We ran PBEsol on CuInSn in R-3m (remark: without LO-TO splitting) and found that its top zone-centre optical mode is 160 cm-1.
When CdBi$_2$Te$_2$Se$_2$ in C2 is calculated with r2SCAN (remark: without LO-TO splitting), the top zone-centre optical mode is 162 cm-1.